{"formula": "Ba2Pt2In", "sg": "Immm, orthorhombic", "xc": "r²SCAN", "average Bader volume of Ba [Å3]": 27.1, "average Bader volume of Pt [Å3]": 28.9, "average Bader volume of In [Å3]": 26.9}